Calculated properties

* pristine W(110), MoCl5 adsorbed on a full inhibitor layer of 3-hexyne (bound by hexyne → C6H9* + ½ H2; 3.4 per nm²), A = 1.48 nm² per cell: transition-state theory on r2SCAN+rVV10 (remark: not checked against measurements; each molecule is taken to wait as the bound ion; the adsorbed precursor is ionized, so this holds only at about one per cell; with estimated vibrations) Arrhenius activation energy of molecular desorption at 400 °C 1.41 eV, log10 of the prefactor of molecular desorption in s⁻¹ at 400 °C 16.8, log10 k_des (k_des in s⁻¹) for desorption of the intact molecule at 250 °C 3.2, log10 k_des (k_des in s⁻¹) for desorption of the intact molecule at 400 °C 6.3, log10 k_des (k_des in s⁻¹) for desorption of the intact molecule at 550 °C 8.2
* amorphous HfO2 with 6.7 OH per nm², methoxo(methyl)bis(methylcyclopentadienyl)hafnium adsorbed on a full inhibitor layer of aniline (bound by aniline + OH* → C6H6N* + H2O; 4.2 per nm²), 1.19 nm² cell: transition-state theory on ωB97M-V//r2SCAN+rVV10 (remark: not checked against measurements; one patch of a glass that a learned potential made; with estimated vibrations) Arrhenius activation energy of molecular desorption at 250 °C 0.83 eV, log10 k_des (k_des in s⁻¹) for desorption of the intact molecule at 150 °C 8.9, log10 k_des (k_des in s⁻¹) for desorption of the intact molecule at 250 °C 10.8, log10 k_des (k_des in s⁻¹) for desorption of the intact molecule at 350 °C 12.1
* (0001) surface of β-Si3N4 with 6.0 OH and 6.0 NH groups per square nanometre, HfCl4 adsorbed, A = 1.50 nm² per cell: transition-state theory on r2SCAN+rVV10 (remark: not checked against measurements; includes a surface proton's move; the slab has a lower form) Arrhenius activation energy of molecular desorption at 250 °C 1.40 eV, log10 of the prefactor of molecular desorption in s⁻¹ at 250 °C 17.3, log10 k_des (k_des in s⁻¹) for desorption of the intact molecule at 150 °C 0.6, log10 k_des (k_des in s⁻¹) for desorption of the intact molecule at 250 °C 3.8, log10 k_des (k_des in s⁻¹) for desorption of the intact molecule at 350 °C 5.9, log10 k_des (k_des in s⁻¹) for desorption of the intact molecule at 450 °C 7.5
* pristine Cu(111), RuO4 adsorbed on a full inhibitor layer of 1,2,4-triazole (bound by triazole → C2H2N3* + ½ H2; 5.4 per nm²), less one molecule per cell,, A = 1.48 nm² per cell: transition-state theory on optB88-vdW//r2SCAN+rVV10 (remark: not checked against measurements; the inhibitors move aside, over an unknown barrier; with estimated vibrations) Arrhenius activation energy of molecular desorption at 250 °C 2.45 eV, log10 k_des (k_des in s⁻¹) for desorption of the intact molecule at 150 °C -12.2, log10 k_des (k_des in s⁻¹) for desorption of the intact molecule at 250 °C -6.6, log10 k_des (k_des in s⁻¹) for desorption of the intact molecule at 350 °C -2.8
* model SiOCH: methylated a-SiO2, 2.8 Si-CH3 nm⁻², 1.4 OH nm⁻², (ethylcyclopentadienyl)(pyrrolyl)ruthenium adsorbed on a full inhibitor layer of bis(dimethylamino)dimethylsilane (bound by SiMe2(NMe2)2 + H* → SiC4H12N* + C2H7N; 0.7 per nm²), A = 1.45 nm² per cell: transition-state theory on HSE06-D3(BJ)//r2SCAN+rVV10 (remark: not checked against measurements; one patch of a glass that a learned potential made; the slab may have a lower form; with estimated vibrations) Arrhenius activation energy of molecular desorption at 250 °C 0.68 eV, log10 k_des (k_des in s⁻¹) for desorption of the intact molecule at 150 °C 9.8, log10 k_des (k_des in s⁻¹) for desorption of the intact molecule at 250 °C 11.4, log10 k_des (k_des in s⁻¹) for desorption of the intact molecule at 350 °C 12.4
* OH-terminated amorphous Al2O3 (7.2 OH nm⁻²), Mo(CO)6 adsorbed on a full inhibitor layer of (dimethylamino)trimethylsilane (bound by SiMe3(NMe2) + H* → SiC3H9* + C2H7N; 2.7 per nm²), less one molecule per cell,, A = 1.11 nm² per cell: transition-state theory on rev-vdW-DF2//r2SCAN+rVV10 (remark: not checked against measurements; one patch of a glass that a learned potential made; the slab has a lower form; with estimated vibrations) Arrhenius activation energy of molecular desorption at 250 °C 0.38 eV, log10 k_des (k_des in s⁻¹) for desorption of the intact molecule at 150 °C 11.8, log10 k_des (k_des in s⁻¹) for desorption of the intact molecule at 250 °C 12.7
* bare TiN(100), MoO2Cl2 adsorbed on a full inhibitor layer of acetic acid (bound by AcOH → C2H3O2* + ½ H2; 5.6 per nm²), 1.78 nm² cell: transition-state theory on r2SCAN+rVV10 (remark: not checked against measurements; the adsorbed precursor is ionized, so this holds only at about one per cell; with estimated vibrations) Arrhenius activation energy of molecular desorption at 400 °C 0.66 eV, log10 of the prefactor of molecular desorption in s⁻¹ at 400 °C 16.4, log10 k_des (k_des in s⁻¹) for desorption of the intact molecule at 250 °C 10.0, log10 k_des (k_des in s⁻¹) for desorption of the intact molecule at 400 °C 11.5, log10 k_des (k_des in s⁻¹) for desorption of the intact molecule at 550 °C 12.4
* bare Ru(0001), isopropoxodimethylaluminium adsorbed on a full inhibitor layer of aniline (bound by aniline → C6H6N* + ½ H2; 1.9 per nm²), 1.57 nm² cell: transition-state theory on r2SCAN+rVV10 (remark: not checked against measurements; with estimated vibrations) Arrhenius activation energy of molecular desorption at 250 °C 2.05 eV, log10 of the prefactor of molecular desorption in s⁻¹ at 250 °C 19.6, log10 k_des (k_des in s⁻¹) for desorption of the intact molecule at 150 °C -4.8, log10 k_des (k_des in s⁻¹) for desorption of the intact molecule at 250 °C -0.1, log10 k_des (k_des in s⁻¹) for desorption of the intact molecule at 350 °C 3.0
* bare Co(0001), (cyclopentadienyl)tris(dimethylamido)hafnium adsorbed, 0.84 nm² cell: transition-state theory on rev-vdW-DF2//r2SCAN+rVV10 (remark: this method missed its lab check on desorption; crowded by its periodic images) Arrhenius activation energy of molecular desorption at 250 °C 1.46 eV, log10 k_des (k_des in s⁻¹) for desorption of the intact molecule at 150 °C 5.2, log10 k_des (k_des in s⁻¹) for desorption of the intact molecule at 250 °C 8.5, log10 k_des (k_des in s⁻¹) for desorption of the intact molecule at 350 °C 10.8, log10 k_des (k_des in s⁻¹) for desorption of the intact molecule at 450 °C 12.3
* pristine Mo(110), trimethylgallium adsorbed on a full inhibitor layer of aniline (bound by aniline → C6H6N* + ½ H2; 2.6 per nm²), less one molecule per cell,, A = 1.54 nm² per cell: transition-state theory on r2SCAN+rVV10 (remark: not checked against measurements; with estimated vibrations) Arrhenius activation energy of molecular desorption at 250 °C 1.97 eV, log10 of the prefactor of molecular desorption in s⁻¹ at 250 °C 18.4, log10 k_des (k_des in s⁻¹) for desorption of the intact molecule at 150 °C -5.1, log10 k_des (k_des in s⁻¹) for desorption of the intact molecule at 250 °C -0.6, log10 k_des (k_des in s⁻¹) for desorption of the intact molecule at 350 °C 2.4
* OH-terminated amorphous Ta2O5 (4.7 OH nm⁻²), bis(ethylcyclopentadienyl)ruthenium adsorbed on a full inhibitor layer of trimethoxy(propyl)silane (bound by Si(nPr)(OMe)3 + H* → SiC5H13O2* + CH4O; 1.6 per nm²), less one molecule per cell,, A = 1.27 nm² per cell: transition-state theory on optB88-vdW//r2SCAN+rVV10 (remark: not checked against measurements; one patch of a glass that a learned potential made; the slab has a lower form; with estimated vibrations) Arrhenius activation energy of molecular desorption at 250 °C 1.23 eV, log10 k_des (k_des in s⁻¹) for desorption of the intact molecule at 150 °C 3.6, log10 k_des (k_des in s⁻¹) for desorption of the intact molecule at 250 °C 6.4, log10 k_des (k_des in s⁻¹) for desorption of the intact molecule at 350 °C 8.3